Simulation summary

hydroxylated bixbyite Y2O3(111), with 3.1 bridging OH per nm², surface Y atom (bonded to 5 O, and to O of the adsorbate; 1.5 Å below the adsorbate-free surface's top heavy atom) beside reacted HCOOH (split into CHO2 (on Y) and H (on O)), coverage 0.52 per nm² / HSE06 ΔSCF on r2SCAN+rVV10 geometries (remark: its lab check passed, but had no case like this; its calibration, in a metal, may not carry over; other products may be lower; less sure for a transition metal in a compound) / Y 3d5/2 core-level binding energy (CLBE, from the surface's pre-adsorption vacuum level, aligned to one measured peak): 160.55 eV